DFT results

MnCrWNb (F-43m) / r2SCAN / unscreened plasma energy of free electrons 3.78 eV / lowest plasmon 11.30 eV / plasmonic quality −ε1/ε2 at 633 nm 0.02 / sunlight absorbed by an opaque piece 36 % / daylight through a 10 nm film 11 % / mean interband ε2 from 800 to 2500 nm 48
LaPtGe3 (I4mm) / r2SCAN / unscreened plasma energy of free electrons 4.67 eV / least unscreened plasma energy over polarisations 3.00 eV / lowest plasmon 15.45 eV / sunlight absorbed by an opaque piece 42 % / daylight through a 10 nm film 18 % / width of hyperbolic range 0.00 eV